Calculated properties

We ran r2SCAN+rVV10 on a gain peak (mostly the O-H stretch of OH bonded to Hf) in the infrared difference spectrum (after less before, reacting groups only, field normal to the surface, 20 cm-1 line width) of the step Hf-O-H* + SiH3(NiPr2) → Hf-O-SiH3* + HNiPr2 (earlier: HfCl4 binds at O-H and loses Cl as HCl, then H2O replaces the grafted group's Cl with OH, releasing HCl (three times)) on OH-terminated α-cristobalite SiO2(101) with 4.9 single Si-OH groups per nm² (simulation cell of 1.6 nm²) (remark: not checked against measurements; the product may have lower forms) and found that its per-cell gain in infrared absorption intensity, given as that of one equally tall line is 5.4 km/mol.
When a gain peak (mostly the antisymmetric N-H stretch of NH2 bonded to Si) in the infrared difference spectrum (after less before, reacting groups only, field normal to the surface, 20 cm-1 line width) of the step N-H* + MoO2Cl2 → N-MoO2Cl* + HCl on Si(100)-(2×1), with one NH2 and one H on each dimer, and every NH2 on the same side of the row (1.2 nm² cell) is calculated with r2SCAN+rVV10 (remark: not checked against measurements; this method's intensities are noisy on Si and Ge, and weak ones by twofold or more; the product may have lower forms), the per-cell gain in infrared absorption intensity, given as that of one equally tall line is 2.3 km/mol.
We ran r2SCAN+rVV10 on a gain peak (mostly the antisymmetric C-H stretch of CH3 bonded to C) in the infrared difference spectrum (after less before, reacting groups only, field normal to the surface, 20 cm-1 line width) of the step N-H* + Hf(NEtMe)4 → N-Hf(NEtMe)3* + HNEtMe on β-Si3N4(0001) with surface densities of 6.0 nm⁻² for NH2 and 6.0 nm⁻² for NH (simulation cell of 1.5 nm²) (remark: not checked against measurements; the product may have lower forms) and found that its per-cell gain in infrared absorption intensity, given as that of one equally tall line is 29 km/mol.